Simulation summary

formula  space group  method  remark  mixing enthalpy with respect to P-3m1 SrMgAg₂Si₂ and P-3m1 SrMgZn₂Si₂ [meV per atom]
Sr₂Mg₂Zn₃AgSi₄  Cm  HISS  doubtful: it includes the strain energy of another functional's geometry  0.404
SrMgZnAgSi₂  Cm  HISS  doubtful: it includes the strain energy of another functional's geometry  17.12